Compound	Symmetry	Method	Remark	Energy relative to the rutile structure [meV/atom]
titanium oxide (TiO2)	#62	MACE-MPA-0 (machine-learned potential)	doubtful	-34.70